Calculations on PtGaAgZn [P4mm, no. 99] with rSCAN (remark: doubtful) yield a mean Fermi velocity of 9.321 10⁵ m/s.
Calculations on CsTlO₂ [R-3m, no. 166] ((0001) in-plane biaxial strain of -1.5%) with HSE06 yield a computed smallest direct gap of 2.406 eV.